hexagonal Tl₃BO₃ [P6₃/m], gallium-on-boron substitution, 1 in 4 by DFT-r2SCAN -> cell length a 9.556 Å, unit-cell edge length c 3.693 Å, ⟨d⟩ from the doped site to its 3 NNs 1.784 Å, change in average atomic volume 4.049 %
tetragonal SrNi₄In₂ [I4/mcm], tin-on-indium substitution, 1 in 8 by PET-OMat-S (machine-learned potential) -> substitution energy E_sub -0.39 eV
rhombohedral CoOsF₆ [R3̄], gold-on-cobalt substitution, 1 in 4 by r²SCANh -> computed largest Eg near the Fermi energy 0.940 eV, computed occupied-unoccupied gap 0.174 eV, total spin moment per cell 18 Bohr magnetons, largest local magnetic moment (spin contribution) 2.751 Bohr magnetons
orthorhombic TiSi [Cmcm] by DFT-r2SCAN -> ΔEf -0.80 eV/atom [measured: TiSi (Pnma): formation enthalpy = -39.2 kcal/mol, or -0.85 eV/atom (298 K)]
tetragonal ZrTaCoSi₂ [I4̄m2] by DFT-HSE06 -> D(E) averaged from about 0.2 eV below to about 0.2 eV above EF 0.335 states/eV per atom, spin polarisation near the Fermi level 11.09 %, largest local magnetic moment (spin contribution) 1.874 Bohr magnetons
tetragonal LaAu₂Zn₂ [I4/mmm] by DFT-r2SCAN -> cell length a 4.153 Å, unit-cell edge length c 12.10 Å, theoretical density 10.56 g/cm^3, average nearest-neighbor distance 2.755 Å, minimum distance between any two atoms 2.629 Å
LaTlI, strontium-on-lanthanum substitution in a sheet, 1 in 8 by PET-OMat-S+D3(BJ) (machine-learned potential) -> substitution energy E_sub -0.14 eV
hexagonal AuInBi [P6₃mc] by r²SCAN+SOC (remark: doubtful: it includes the strain energy of another functional's geometry) -> ΔEf -0.07 eV/atom